Calculated properties

r2SCAN run on In2NAs in P3m1 finished: lattice constant a = 3.902 Å, lattice constant c = 19.53 Å, density = 6.165 g/cm³, mean distance to the nearest neighbour = 2.315 Å
r2SCAN run on SnCdAg2S2Se2 in C2 finished: lattice constant a = 13.50 Å, lattice constant b = 5.852 Å, lattice constant c = 5.874 Å, density = 5.301 g/cm³, mean distance to the nearest neighbour = 2.503 Å, β of the conventional cell = 115.4 °